compound	space group	case	method	remark	result
ZnInGaO4	R3m	Cr on Zn's site	HSE	-	distance from the Cr atom to its nearest neighbour, O (charge +3) 1.67 Å; displacement of the Cr atom from the lattice site (charge +3) 0.02 Å; distance from the Cr atom to its nearest neighbour, O (charge +2) 1.79 Å; displacement of the Cr atom from the lattice site (charge +2) 0.15 Å; distance from the Cr atom to its nearest neighbour, O (charge +1) 1.91 Å; displacement of the Cr atom from the lattice site (charge +1) 0.19 Å
α-cristobalite SiO2(101) with 4.9 single Si-OH groups per nm²	-	reaction O-Hf(NEtMe)2(OH)* + H2O → O-Hf(NEtMe)(OH)2* + HNEtMe (co-reactant's ligand exchange; following O-H* + Hf(NEtMe)4 → O-Hf(NEtMe)3* + HNEtMe and then O-Hf(NEtMe)3* + H2O → O-Hf(NEtMe)2(OH)* + HNEtMe; the grafted Hf is bonded to one O and one OH of the surface), surface cell area 1.63 nm²	ωB97M-V//r2SCAN+rVV10	r2SCAN+rVV10 missed its lab check on barriers; a lower path may exist	activation barrier (from the adsorbed state) 0.50 eV; transition-state energy (relative to the separated reactants) -0.26 eV; reverse barrier (from the adsorbed products) 0.95 eV; overall barrier (largest rise from any state to a later one, desorption included) 0.88 eV
hydroxylated m-HfO2(-111) with 2.3 terminal and 2.3 bridging OH groups per nm²	-	loss peak (mostly the O-H stretch of OH bonded to Hf) in the infrared difference spectrum (after less before, reacting groups only, field normal to the surface, 20 cm-1 line width) of the step O-H* + HfI4 → O-HfI3* + HI, 1.3 nm² supercell	r2SCAN+rVV10	such values missed their lab check in r2SCAN+rVV10; the product may have lower forms	harmonic wavenumber 3811 cm-1
diamond cubic Si	Fd-3m	Ga on Si's site next to Sn on Si's site, charge 0, spin 1/2, about C3v symmetry, nucleus: Sn with 3 Si at 2.53 Å and 1 Ga at 2.66 Å, part of the defect and with the most spin	r2SCAN on HSE06 geometries	probably depends on the cell's size	net spin on the atom (in its Voronoi cell) 0.150 electrons